{"formula": "Sc₃Zn₈", "sg": "Immm, #71", "xc": "r2SCAN meta-GGA", "calculated bandgap [eV]": 0.00}